Simulation summary

At the r2SCAN meta-GGA level, KNa2TlBrCl3 (space group Pm) (ε_biax = +1.5% in the (001) plane) shows a calculated Eg of 4.01 eV. According to MS-PBEl, Cu2In (space group Fd-3m) has a density of electronic states g(E) within roughly 0.2 eV on either side of the Fermi level of 0.229 states/eV per atom.